First-principles data

We ran r2SCAN-D4/SMD//B3LYP-D4 on Si–Si bond cleavage in the silicon cluster model Si(SiH3)F2-SiH3 by aqueous HO2⁻ with the O–O bond left intact (extra explicit waters: 3, etchant: 1 M, mechanism: associative) (remark: this method missed its lab check; another of the molecules may react from a side branch more easily) and found that its activation free energy at 25 °C (largest rise from the reactants or any earlier minimum) is 55.8 kJ/mol and its base-10 logarithm of the per-bond Eyring rate in s⁻¹ at 25 °C and an etchant concentration of 1 mol L⁻¹ is 3.0.